According to r2SCAN, WCo2Al (P4/mmm) has a formation energy of -0.2 eV per atom.